crystal	symmetry	case	functional	remark	enthalpy of formation [eV per atom]
orthorhombic CdCaBaSb₂	Cmc2₁, orthorhombic	-	r2SCAN+D3(BJ)-ATM	doubtful: it includes the strain energy of another functional's geometry	-1.07
trigonal Ag₂CaS₂	P-3m1, trigonal	-	PET-OMat-S (machine-learned potential)	-	-0.88
La4Fe2AlGaC2	I4/mmm	-	DFT (r2SCAN)	-	-0.23
triclinic ZnCu₂SiTe₄	P1, triclinic	-	hybrid DFT (HSE06)	-	-0.31
orthorhombic AlAu₂Ca	Pnma, orthorhombic	-	DFT (LDA)	doubtful: it includes the strain energy of another functional's geometry	-0.74
monoclinic SnWS₄	Cm, monoclinic	2D slab, number of layers: 1	r2SCAN+rVV10	-	-0.37
orthorhombic In₃AsSb₂	Cmc2₁, orthorhombic	-	PET-OMat-S (machine-learned potential)	-	0.00
Ti2GaGe3	Amm2	-	hybrid DFT (HSE06)	doubtful: it includes the strain energy of another functional's geometry	-0.48
monoclinic Ga₅AlPAs₂Sb₃	Cm, monoclinic	-	DFT (r2SCAN)	-	-0.32
Ag3CuIn3	P63/mmc	-	DFT (r2SCAN)	-	0.03
orthorhombic AlZn₅Sr₆	Cmmm, orthorhombic	-	r2SCAN+D3(BJ)-ATM	-	-0.15
orthorhombic Pt₂Hf₃Mg	Pmc2₁, orthorhombic	-	MACE-MPA-0 (machine-learned potential)	-	-0.79
tetragonal TaTiSb	I4/mmm, tetragonal	-	DFT (r2SCAN)	-	-0.39
orthorhombic NbTiZrScC₄	Imma, orthorhombic	-	mBEEF	doubtful: it includes the strain energy of another functional's geometry	-0.76
monoclinic V₂Se₃	C2/m, monoclinic	-	r2SCAN+D3(BJ)	-	-0.81
Rb2AuCuTe2	C2/m	-	DFT (LDA)	doubtful: it includes the strain energy of another functional's geometry	-0.53